Computed values

At the rev-vdW-DF2 level, NH2NH adsorbed on the Mo (110) facet (remark: this method missed its lab check) shows a ΔE_form (ref. NH3(g) and H2(g)) of -0.38 eV.

At the rev-vdW-DF2 level, Al(N(CH3)3) adsorbed on Rh(111) precovered with 9.9 AlCl per nm² (1.01 nm² cell) (remark: this method missed its lab check on clean surfaces; an adsorbed state may be short-lived) shows a formation energy relative to Al(s), CH4(g), NH3(g) and H2(g) of 2.46 eV.